compound & case & functional & remark & result \\
\hline
adsorbed CoH(PF$_3$)$_3$ on Co/Si-terminated CoSi(100) & - & rev-vdW-DF2 & this method missed its lab check & energy of formation from Co(s), HF(g), PH$_3$(g) and H$_2$(g) -7.73 eV \\
amorphous Al$_2$O$_3$ layer between TiN(001) electrodes & interface #2 & r2SCAN & one small model of the interface & interfacial N–Al bond density between electrode and oxide 6.0 per nm²; ⟨d(N-Al)⟩ for bonds from the electrode to the oxide 2.03 Å; interfacial Ti–O bond density between electrode and oxide 10.3 per nm²; ⟨d(Ti-O)⟩ for bonds from the electrode to the oxide 2.15 Å \\